DFT results

According to PET-OMat-S (machine-learned potential), ordered InP0.5As0.5 [P3m1] (P3m1-type order, 38% pairs of dissimilar atoms) has a relative energy vs. the P3m1 ordering with 25% heteroatomic pairs of 0.114 meV atom⁻¹.